Q: What does HSEsol give for trigonal Ga2AlN2P (P3m1) (+2% biaxial strain in (11-20), no Poisson relaxation)?
A: The density of states N(E) averaged over approximately EF ± 0.2 eV is 0.047 states/eV per atom.

Task: estimate the WC result for orthorhombic Cu2In (Cmcm).
Answer: density of states N(E) averaged over approximately EF ± 0.2 eV 0.282 states/eV per atom

Task: estimate the HSE06 hybrid DFT result for AgCuSn2 (P4/mmm).
Answer: density of states N(E) averaged over approximately EF ± 0.2 eV 0.294 states/eV per atom, average band velocity magnitude at EF 10.53 10⁵ m/s, elastic modulus C11 101.9 GPa, elastic modulus C12 51.34 GPa, elastic modulus C13 52.62 GPa and elastic modulus C33 98.11 GPa

Task: estimate the TASK result for C3Si2 (Imm2).
Answer: density of states N(E) averaged over approximately EF ± 0.2 eV 0.126 states/eV per atom

Task: estimate the SCAN result for cubic HfNiBi (F-43m) (biaxially strained by +3% in the (110) plane).
Answer: density of states N(E) averaged over approximately EF ± 0.2 eV 0.593 states/eV per atom and average band velocity magnitude at EF 4.681 10⁵ m/s

Task: estimate the N12 result for cubic NiAlGe (F-43m) (8 GPa).
Answer: density of states N(E) averaged over approximately EF ± 0.2 eV 0.307 states/eV per atom and average band velocity magnitude at EF 9.690 10⁵ m/s

Task: estimate the HSE06 hybrid DFT result for Y3SbTe2 (P-3m1).
Answer: density of states N(E) averaged over approximately EF ± 0.2 eV 0.401 states/eV per atom

Q: What does HSE06 hybrid DFT give for orthorhombic NbMo5PtAl (Pmm2)?
A: The density of states N(E) averaged over approximately EF ± 0.2 eV is 0.704 states/eV per atom.

Q: What does DFT (PBEsol) give for tetragonal PtAu2Al (I-4m2)?
A: The density of states N(E) averaged over approximately EF ± 0.2 eV is 0.291 states/eV per atom and the average band velocity magnitude at EF is 8.941 10⁵ m/s.

Q: What does HSE12s+SOC give for orthorhombic PtGe (biaxially strained by -1.5% in the (100) plane)?
A: The density of states N(E) averaged over approximately EF ± 0.2 eV is 0.202 states/eV per atom, the strain energy is 5.790 meV/atom and the average in-plane stress (σxx + σyy)/2 (tensile > 0) is -3.681 GPa.

Task: estimate the DFT (PBEsol) result for trigonal Y3As2Bi (P-3m1) (+1.6% biaxial strain in (0001), no Poisson relaxation).
Answer: density of states N(E) averaged over approximately EF ± 0.2 eV 0.223 states/eV per atom, strain energy 6.477 meV/atom and average in-plane stress (σxx + σyy)/2 (tensile > 0) 2.446 GPa

Task: estimate the r2SCAN meta-GGA result for cubic TiRuRhGe (F-43m).
Answer: density of states N(E) averaged over approximately EF ± 0.2 eV 1.237 states/eV per atom and average band velocity magnitude at EF 1.759 10⁵ m/s

Task: estimate the HSE06 hybrid DFT result for tetragonal Sc2PdAg (P4/mmm).
Answer: density of states N(E) averaged over approximately EF ± 0.2 eV 0.574 states/eV per atom and average band velocity magnitude at EF 6.445 10⁵ m/s

Q: What does mBEEF give for tetragonal TiIrAl5 (P4/mmm)?
A: The density of states N(E) averaged over approximately EF ± 0.2 eV is 0.404 states/eV per atom.

Task: estimate the HSE06 hybrid DFT result for rhombohedral WRu3Si4 (R3) (+1.5% shear deformation between [11-20] and [1-100]).
Answer: density of states N(E) averaged over approximately EF ± 0.2 eV 0.325 states/eV per atom, strain energy 1.277 meV/atom and τ 2.046 GPa

Task: estimate the r2SCAN+SOC result for hexagonal SrPt2Au3 (P6/mmm).
Answer: density of states N(E) averaged over approximately EF ± 0.2 eV 0.435 states/eV per atom

Task: estimate the DFT (PBEsol) result for orthorhombic VNb (Cmmm) (same cell size and shape as TaNb).
Answer: density of states N(E) averaged over approximately EF ± 0.2 eV 1.998 states/eV per atom and average band velocity magnitude at EF 3.488 10⁵ m/s

Task: estimate the vdW-DF-cx result for Ti4RhCu3 (P4mm).
Answer: density of states N(E) averaged over approximately EF ± 0.2 eV 0.662 states/eV per atom

Q: What does DFT (PBEsol) give for orthorhombic ordered Sn0.5Ge2.5C (Cmm2) (8 GPa)?
A: The density of states N(E) averaged over approximately EF ± 0.2 eV is 0.187 states/eV per atom.

Task: estimate the DFT-LDA result for orthorhombic RuAl5 (Pmmm).
Answer: density of states N(E) averaged over approximately EF ± 0.2 eV 0.391 states/eV per atom

Task: estimate the SCAN result for orthorhombic Cr4N (Cmmm) (7.5 GPa).
Answer: density of states N(E) averaged over approximately EF ± 0.2 eV 1.067 states/eV per atom

Task: estimate the HSE06 hybrid DFT result for monoclinic Gd2La2ON3 (Pm).
Answer: density of states N(E) averaged over approximately EF ± 0.2 eV 0.162 states/eV per atom, spin polarisation near the Fermi level 8.19 % and highest spin moment of any atom 7.004 Bohr magnetons

Q: What does PBEsol+SOC give for orthorhombic MoPt2 (Immm) (-1.5% uniaxial deformation along [100])?
A: The density of states N(E) averaged over approximately EF ± 0.2 eV is 0.625 states/eV per atom and the average band velocity magnitude at EF is 4.944 10⁵ m/s.

Q: What does HSE06 hybrid DFT give for Mo2VSi3 (Amm2)?
A: The density of states N(E) averaged over approximately EF ± 0.2 eV is 0.360 states/eV per atom.